Relaxed structures from a DFT study of C on Sb's site at the Al core of the 30° Shockley partial in AlSb (F-43m)

They can include metastable forms and reference structures, such as a clean host or a free molecule. Learned potentials proposed many of the starting structures, and made any amorphous part.

The defect in the dipole's cell (Al288CSb287, charge -1), relaxed in r2SCAN:
576
Lattice="23.3494 -21.4254 1.0394 22.1577 21.4254 -0.9375 0 0 17.4789" pbc="T T T"
Sb 13.641 10.249 -0.399
Al 16.191 11.122 -0.261
Al 31.272 11.134 -0.331
Sb 18.734 6.688 -0.212
Sb 26.301 6.672 -0.18
Al 21.264 7.574 -0.177
Al 28.814 7.555 -0.239
Sb 21.218 10.244 -0.188
Sb 28.769 10.226 -0.243
Al 23.745 11.114 -0.186
Sb 16.201 13.801 -0.233
Al 18.746 14.667 -0.155
Al 26.267 14.681 -0.18
Sb 23.861 3.121 -0.09
Al 18.804 4.02 -0.139
Al 26.378 4.003 -0.119
Sb 23.752 13.792 -0.146
Sb 18.805 17.347 -0.06
Sb 26.297 17.359 -0.096
Al 16.572 0.462 0.046
Al 23.994 0.453 0.04
Al 21.339 18.265 -0.035
Sb 14.118 -0.488 0.135
Al 14.137 -3.17 0.298
Al 29.269 -3.109 0.253
Sb 31.928 -7.558 0.422
Sb 34.478 -3.914 0.418
Al 11.673 -6.873 0.499
Al 34.469 -6.62 0.524
Sb 11.707 -4.242 0.507
Sb 9.124 -7.635 0.641
Al 6.639 -3.154 0.772
Al 37.047 -3.082 0.914
Sb 6.698 -0.459 0.933
Al 4.249 0.484 1.046
Sb 44.907 -0.475 1.168
Al 42.403 0.419 1.237
Sb 4.612 3.143 1.321
Sb 37.205 -0.419 1.372
Al 7.181 4.015 1.396
Sb 7.247 6.696 1.496
Al 37.58 4.068 1.615
Sb 37.615 6.734 1.654
Al 9.803 7.552 1.704
Sb 12.444 3.076 1.826
Sb 35.071 3.253 1.806
Al 32.572 7.619 1.807
Sb 32.534 10.28 1.842
Al 12.396 11.166 1.78
Sb 14.923 6.686 1.871
Sb 30.079 6.685 1.944
Sb 10.437 -0.672 1.996
Al 14.973 4.01 1.954
Al 30.149 4.009 2.007
Sb 22.518 6.689 2.024
Al 17.466 7.566 1.972
Al 25.041 7.56 2.008
Sb 17.456 10.241 1.951
Sb 24.994 10.23 2.002
Al 27.509 11.107 1.957
Sb 19.993 13.784 2.046
Sb 27.51 13.781 1.99
Sb 32.742 -0.453 2.117
Sb 20.074 3.126 2.072
Sb 27.641 3.118 2.075
Al 22.595 4.021 2.09
Al 19.992 11.109 2.073
Al 22.516 14.681 2.061
Sb 22.564 17.361 2.147
Al 25.083 18.274 2.119
Sb 25.288 -0.428 2.233
Al 27.806 0.447 2.183
Al 20.235 0.46 2.244
Sb 17.729 -0.445 2.292
Al 12.821 0.449 2.252
Sb 20.4 -18.318 2.396
Al 22.918 -17.399 2.359
Sb 22.991 -14.719 2.441
Al 22.986 -6.678 2.449
Sb 22.924 -4.003 2.376
Al 17.872 -3.117 2.404
Al 25.443 -3.103 2.386
Al 17.967 -13.809 2.505
Al 25.52 -13.822 2.451
Sb 17.967 -11.136 2.531
Sb 25.552 -11.142 2.48
Al 28.088 -10.254 2.526
Al 20.486 -10.245 2.483
Sb 20.465 -7.57 2.465
Sb 28.075 -7.573 2.498
Sb 15.371 -4.032 2.499
Sb 30.567 -4.007 2.479
Al 33.099 -3.078 2.53
Al 15.409 -6.708 2.55
Al 30.614 -6.685 2.579
Al 10.394 -3.288 2.619
Al 35.061 0.712 2.616
Sb 33.202 -11.175 2.697
Al 12.908 -10.294 2.68
Sb 12.908 -7.63 2.712
Sb 35.739 -7.562 2.747
Al 7.86 -6.763 2.842
Sb 7.881 -4.097 2.905
Al 38.296 -6.722 2.993
Al 8.163 0.457 3.003
Sb 38.341 -4.041 3.079
Al 40.913 -3.192 3.192
Sb 3.083 -0.466 3.239
Al 0.588 0.448 3.305
Sb 41.164 -0.511 3.411
Al 38.668 0.379 3.508
Sb 8.507 3.084 3.565
Sb 38.806 3.087 3.749
Al 11.087 3.917 3.946
Sb 11.089 6.622 3.918
Al 36.36 7.605 3.86
Al 33.866 4.176 4.003
Sb 33.821 6.816 3.996
Al 13.63 7.561 4.037
Sb 13.687 10.253 3.998
Al 28.811 7.574 4.134
Al 31.255 11.132 4.052
Sb 16.261 3.123 4.181
Sb 31.422 3.108 4.175
Al 18.795 4.026 4.238
Sb 18.737 6.695 4.177
Sb 26.301 6.685 4.198
Al 21.276 7.589 4.219
Sb 28.729 10.244 4.164
Al 16.264 11.12 4.179
Al 23.738 11.095 4.209
Sb 16.203 13.801 4.159
Sb 23.755 13.783 4.239
Al 26.267 14.683 4.193
Al 31.52 0.412 4.327
Sb 23.847 3.172 4.315
Al 26.373 4.016 4.255
Sb 21.212 10.252 4.342
Al 18.766 14.599 4.286
Sb 18.796 17.302 4.348
Sb 26.337 17.366 4.273
Al 21.313 18.258 4.35
Sb 29.017 -0.454 4.412
Sb 21.533 -0.433 4.421
Al 16.408 0.461 4.445
Al 24.026 0.491 4.413
Sb 24.165 -18.296 4.539
Al 19.147 -17.409 4.596
Al 26.701 -17.387 4.553
Sb 26.783 -14.708 4.64
Al 21.729 -13.823 4.633
Sb 24.257 -7.573 4.641
Sb 19.147 -4.009 4.586
Sb 26.726 -4.01 4.589
Al 21.657 -3.106 4.553
Al 29.257 -3.116 4.63
Sb 13.879 -0.467 4.563
Sb 19.212 -14.725 4.672
Al 29.324 -13.821 4.709
Sb 21.748 -11.143 4.664
Sb 29.369 -11.136 4.726
Al 16.709 -10.255 4.729
Al 24.275 -10.251 4.661
Sb 16.691 -7.583 4.719
Al 19.203 -6.683 4.653
Al 26.787 -6.686 4.67
Al 14.092 -3.138 4.674
Sb 14.202 -11.162 4.826
Al 31.915 -10.25 4.847
Sb 31.926 -7.554 4.79
Sb 34.491 -3.909 4.781
Al 11.609 -6.702 4.88
Al 34.466 -6.616 4.892
Sb 11.584 -4.002 4.894
Sb 9.111 -7.624 5.016
Al 6.701 -3.164 5.138
Sb 6.976 -0.479 5.243
Al 35.119 0.713 5.232
Al 37.078 -3.111 5.264
Al 4.446 0.448 5.38
Sb 44.825 -0.479 5.566
Al 42.329 0.436 5.646
Sb 37.432 -0.482 5.719
Sb 4.639 3.124 5.68
Al 7.197 4.002 5.746
Sb 7.253 6.686 5.852
Al 37.608 4.073 5.954
Sb 37.626 6.737 6.023
Sb 35.116 3.232 6.131
Al 9.803 7.551 6.064
Al 12.37 11.171 6.13
Sb 12.412 3.056 6.222
Sb 14.919 6.678 6.246
Al 32.567 7.626 6.207
Sb 32.544 10.285 6.215
Al 14.962 3.999 6.338
Al 30.142 4.012 6.341
Sb 30.075 6.686 6.309
Sb 20.087 3.149 6.44
Sb 27.637 3.119 6.442
Al 17.46 7.586 6.36
Al 25.01 7.584 6.37
Sb 17.605 10.251 6.38
Al 27.409 11.097 6.369
Sb 27.486 13.765 6.37
Al 22.498 14.671 6.446
Sb 32.961 -0.392 6.47
Al 22.574 4.117 6.496
Sb 22.464 6.811 6.487
Sb 24.861 10.242 6.469
Sb 20.03 13.645 6.471
Sb 22.57 17.353 6.508
Al 25.086 18.269 6.477
Sb 17.764 -0.436 6.595
Sb 25.263 -0.439 6.615
Al 27.767 0.448 6.583
Al 20.262 0.479 6.58
Al 22.908 -17.393 6.733
Sb 20.385 -18.305 6.771
Sb 22.986 -14.714 6.812
Al 25.514 -13.813 6.823
Sb 20.465 -7.57 6.841
Al 22.986 -6.68 6.822
Sb 15.379 -4.031 6.84
Sb 22.922 -4.006 6.751
Sb 30.592 -3.985 6.844
Al 17.878 -3.11 6.758
Al 25.441 -3.112 6.755
Al 12.667 0.436 6.806
Al 17.975 -13.806 6.872
Sb 17.973 -11.133 6.906
Sb 25.549 -11.134 6.851
Al 20.49 -10.245 6.856
Al 28.087 -10.246 6.901
Sb 28.084 -7.564 6.869
Al 15.418 -6.707 6.904
Al 30.624 -6.669 6.948
Al 33.128 -3.042 6.889
Al 20.273 10.919 6.876
Al 12.917 -10.295 7.01
Sb 12.916 -7.632 7.005
Sb 33.185 -11.177 7.055
Sb 35.727 -7.556 7.115
Al 7.84 -6.781 7.226
Al 10.363 -3.285 7.197
Sb 7.852 -4.118 7.315
Al 38.282 -6.711 7.375
Sb 38.316 -4.027 7.473
Sb 3.127 -0.466 7.534
Al 40.882 -3.158 7.559
Al 0.629 0.449 7.619
Al 7.998 0.475 7.563
Sb 10.371 -0.665 7.809
Sb 41.063 -0.475 7.825
Al 38.559 0.463 7.966
Sb 8.463 3.107 7.956
Sb 38.787 3.141 8.136
Al 36.357 7.612 8.226
Al 11.058 3.929 8.325
Al 33.865 4.055 8.346
Sb 11.071 6.628 8.289
Sb 13.637 10.251 8.337
Sb 33.847 6.728 8.353
Al 13.614 7.559 8.398
Al 31.26 11.135 8.407
Sb 31.388 3.136 8.533
Sb 16.329 3.178 8.546
Sb 18.848 6.82 8.527
Al 28.798 7.553 8.501
Sb 28.753 10.225 8.496
Al 16.198 11.102 8.475
Sb 16.212 13.794 8.506
Al 31.607 0.474 8.615
Al 26.376 4.023 8.62
Al 18.86 4.127 8.6
Sb 26.281 6.689 8.561
Al 21.249 8.197 8.55
C 21.231 10.238 8.55
Al 23.158 10.913 8.556
Sb 23.67 13.636 8.595
Al 26.184 14.596 8.561
Al 18.766 14.67 8.588
Sb 26.263 17.298 8.644
Sb 29.096 -0.445 8.745
Sb 23.859 3.143 8.65
Sb 18.802 17.352 8.682
Al 21.333 18.272 8.705
Sb 21.488 -0.436 8.798
Al 16.592 0.508 8.785
Al 23.992 0.469 8.781
Sb 24.176 -18.295 8.898
Al 26.712 -17.389 8.909
Al 21.644 -3.108 8.922
Sb 14.135 -0.461 8.874
Al 19.146 -17.399 8.977
Sb 19.211 -14.718 9.046
Sb 26.786 -14.71 9.001
Al 21.73 -13.821 9.007
Sb 21.752 -11.141 9.036
Al 24.278 -10.248 9.034
Sb 24.264 -7.57 9.011
Al 19.191 -6.681 9.023
Al 26.794 -6.68 9.039
Sb 19.131 -4.005 8.956
Sb 26.738 -4.003 8.956
Al 14.145 -3.15 9.037
Al 29.271 -3.111 8.992
Al 29.33 -13.832 9.072
Sb 29.369 -11.144 9.095
Al 16.698 -10.254 9.099
Sb 16.675 -7.579 9.091
Sb 14.18 -11.141 9.195
Al 31.914 -10.254 9.216
Sb 31.919 -7.558 9.161
Al 11.675 -6.866 9.238
Sb 11.716 -4.233 9.246
Sb 34.471 -3.91 9.156
Al 34.456 -6.616 9.263
Sb 9.124 -7.634 9.38
Al 6.608 -3.188 9.512
Al 37.036 -3.073 9.652
Sb 6.689 -0.484 9.672
Al 4.248 0.48 9.786
Sb 44.903 -0.47 9.908
Al 42.402 0.435 9.976
Sb 37.198 -0.411 10.11
Sb 4.61 3.139 10.06
Al 7.178 4.012 10.134
Sb 7.242 6.694 10.235
Al 20.264 10.917 10.22
Al 37.579 4.074 10.356
Sb 37.616 6.738 10.395
Al 9.797 7.552 10.44
Sb 35.071 3.256 10.548
Al 32.573 7.616 10.541
Al 12.373 11.169 10.497
Sb 12.45 3.081 10.562
Sb 14.929 6.694 10.602
Sb 22.458 6.81 10.647
Sb 24.86 10.242 10.631
Sb 17.594 10.258 10.604
Sb 32.545 10.278 10.565
Al 27.409 11.1 10.645
Sb 10.438 -0.672 10.733
Al 14.981 4.022 10.687
Al 30.152 4.006 10.742
Sb 30.08 6.681 10.674
Al 17.468 7.594 10.67
Al 25.004 7.584 10.748
Sb 20.027 13.64 10.7
Sb 27.492 13.769 10.721
Sb 20.081 3.149 10.802
Sb 27.645 3.118 10.806
Al 22.57 4.119 10.777
Al 22.49 14.67 10.758
Sb 32.742 -0.452 10.859
Al 27.809 0.448 10.919
Sb 22.559 17.351 10.878
Al 25.075 18.262 10.851
Sb 17.736 -0.43 11.028
Sb 25.295 -0.438 10.957
Al 12.822 0.454 10.991
Al 20.241 0.479 10.978
Sb 20.401 -18.305 11.137
Al 22.92 -17.395 11.099
Sb 22.926 -4.004 11.114
Al 17.877 -3.106 11.14
Al 25.447 -3.11 11.12
Sb 22.991 -14.716 11.181
Al 17.969 -13.807 11.245
Al 25.52 -13.821 11.192
Sb 25.549 -11.142 11.222
Al 20.489 -10.245 11.223
Sb 20.467 -7.57 11.204
Sb 28.074 -7.575 11.24
Al 22.988 -6.679 11.187
Sb 15.376 -4.024 11.236
Sb 30.566 -4.007 11.22
Sb 17.971 -11.135 11.272
Al 28.085 -10.254 11.27
Al 15.412 -6.702 11.287
Al 30.611 -6.685 11.321
Al 33.096 -3.076 11.272
Sb 33.185 -11.176 11.429
Al 12.916 -10.292 11.412
Sb 12.913 -7.627 11.448
Al 10.389 -3.289 11.354
Al 35.058 0.717 11.359
Sb 35.731 -7.558 11.478
Al 7.845 -6.771 11.574
Sb 7.875 -4.104 11.642
Al 38.289 -6.715 11.709
Al 8.158 0.449 11.736
Sb 38.335 -4.033 11.81
Al 40.902 -3.166 11.912
Sb 3.082 -0.474 11.976
Al 0.59 0.449 12.042
Sb 41.156 -0.491 12.144
Al 38.66 0.389 12.247
Sb 8.505 3.079 12.299
Sb 38.803 3.094 12.491
Al 36.359 7.606 12.6
Al 11.085 3.916 12.679
Al 33.865 4.178 12.744
Sb 11.089 6.622 12.652
Sb 33.82 6.817 12.733
Sb 13.689 10.255 12.686
Al 13.63 7.561 12.761
Sb 28.726 10.242 12.825
Sb 21.208 10.25 12.758
Al 16.264 11.125 12.785
Al 31.254 11.13 12.758
Sb 16.261 3.122 12.915
Sb 31.421 3.109 12.914
Sb 18.738 6.695 12.883
Sb 26.298 6.683 12.916
Al 21.277 7.59 12.907
Al 28.809 7.572 12.859
Al 23.734 11.094 12.897
Sb 16.203 13.805 12.864
Sb 23.753 13.783 12.943
Al 18.769 14.602 12.893
Al 26.266 14.682 12.925
Sb 23.846 3.166 12.978
Al 18.795 4.027 12.971
Al 26.372 4.013 12.981
Sb 18.796 17.305 13.035
Sb 26.336 17.366 13.008
Sb 29.016 -0.454 13.15
Al 31.518 0.413 13.068
Al 24.027 0.487 13.12
Al 21.312 18.26 13.073
Sb 21.533 -0.435 13.151
Al 16.408 0.46 13.182
Sb 24.167 -18.295 13.279
Al 19.146 -17.405 13.338
Al 26.702 -17.386 13.292
Sb 19.148 -4.01 13.321
Sb 26.727 -4.011 13.328
Al 21.658 -3.108 13.288
Sb 13.879 -0.467 13.3
Sb 19.212 -14.722 13.414
Sb 26.783 -14.707 13.38
Al 21.729 -13.822 13.374
Al 29.325 -13.82 13.449
Sb 21.748 -11.142 13.406
Al 24.275 -10.25 13.404
Sb 24.257 -7.573 13.382
Al 19.203 -6.684 13.39
Al 26.788 -6.687 13.411
Al 14.091 -3.138 13.41
Al 29.257 -3.116 13.37
Sb 29.369 -11.135 13.469
Al 16.708 -10.255 13.468
Sb 16.691 -7.583 13.456
Sb 31.926 -7.554 13.53
Sb 34.49 -3.908 13.521
Sb 14.2 -11.162 13.564
Al 31.917 -10.25 13.587
Al 11.608 -6.702 13.613
Al 34.467 -6.615 13.627
Sb 11.583 -4.002 13.628
Sb 9.11 -7.625 13.744
Al 6.701 -3.164 13.875
Al 37.078 -3.11 13.999
Sb 6.976 -0.479 13.981
Al 35.117 0.716 13.975
Al 4.446 0.449 14.113
Sb 44.824 -0.477 14.301
Al 42.329 0.437 14.381
Sb 4.642 3.125 14.418
Sb 37.43 -0.481 14.458
Al 7.2 4.005 14.481
Sb 7.258 6.69 14.59
Al 37.605 4.075 14.697
Sb 37.623 6.739 14.765
Al 9.81 7.553 14.801
Sb 35.113 3.235 14.873
Al 32.564 7.627 14.943
Sb 32.529 10.286 14.939
Al 12.398 11.17 14.851
Sb 12.402 3.05 14.957
Sb 14.911 6.667 14.978
Sb 30.072 6.689 15.04
Sb 17.452 10.234 15.03
Al 19.991 11.103 15.023
Al 14.95 3.986 15.069
Al 30.137 4.013 15.077
Sb 22.52 6.687 15.114
Al 17.457 7.556 15.057
Al 25.042 7.558 15.11
Sb 24.991 10.228 15.095
Al 27.506 11.102 15.054
Sb 19.996 13.778 15.124
Sb 27.504 13.774 15.099
Al 22.519 14.68 15.141
Sb 32.959 -0.391 15.213
Sb 20.081 3.126 15.171
Sb 27.632 3.116 15.173
Al 22.6 4.02 15.183
Sb 22.572 17.36 15.237
Al 25.091 18.279 15.209
Sb 17.759 -0.451 15.331
Sb 25.257 -0.435 15.34
Al 27.764 0.445 15.319
Al 20.257 0.46 15.314
Sb 20.386 -18.305 15.511
Al 22.909 -17.393 15.473
Sb 22.92 -4.006 15.489
Al 17.874 -3.122 15.495
Al 25.438 -3.108 15.489
Al 12.665 0.431 15.543
Sb 22.987 -14.713 15.553
Al 17.973 -13.806 15.614
Al 25.515 -13.812 15.564
Sb 17.968 -11.133 15.648
Sb 25.553 -11.132 15.592
Al 20.487 -10.245 15.596
Al 28.091 -10.244 15.644
Sb 20.463 -7.57 15.58
Sb 28.085 -7.561 15.612
Al 15.414 -6.713 15.641
Al 22.984 -6.68 15.561
Sb 15.374 -4.039 15.577
Sb 30.592 -3.984 15.586
Al 33.129 -3.042 15.631
Al 12.906 -10.298 15.743
Sb 12.911 -7.635 15.741
Al 30.627 -6.668 15.69
Sb 33.206 -11.176 15.788
Sb 35.736 -7.557 15.848
Al 10.368 -3.283 15.933
Al 7.853 -6.774 15.958
Al 38.291 -6.714 16.092
Sb 7.859 -4.111 16.051
Sb 38.323 -4.031 16.204
Al 40.893 -3.179 16.277
Sb 3.128 -0.458 16.269
Al 8.002 0.485 16.297
Al 0.628 0.45 16.355
Sb 10.369 -0.664 16.55
Sb 41.069 -0.491 16.557
Al 38.565 0.454 16.705
Sb 8.465 3.115 16.693
Sb 38.789 3.134 16.874
Sb 11.077 6.63 17.028
Al 36.352 7.612 16.967
Al 11.06 3.931 17.064
Al 33.86 4.058 17.087
Sb 33.84 6.731 17.093
Al 13.622 7.556 17.139
Sb 16.279 3.118 17.284
Sb 31.381 3.14 17.273
Al 31.602 0.476 17.355
Sb 21.484 -0.443 17.537
Sb 29.091 -0.442 17.485
Sb 24.177 -18.295 17.637
Al 26.714 -17.388 17.647
Al 19.146 -17.403 17.717
Sb 26.79 -14.709 17.739
Al 21.729 -13.821 17.747
Sb 19.127 -4.01 17.695
Sb 26.733 -3.994 17.696
Al 21.64 -3.113 17.661
Sb 19.211 -14.721 17.787
Al 29.335 -13.83 17.811
Sb 21.752 -11.141 17.775
Sb 29.384 -11.142 17.834
Al 16.688 -10.257 17.839
Al 24.277 -10.247 17.774
Sb 16.67 -7.583 17.831
Sb 24.263 -7.568 17.751
Al 19.186 -6.685 17.763
Al 26.792 -6.674 17.779
Sb 14.165 -11.14 17.935
Al 31.935 -10.255 17.955
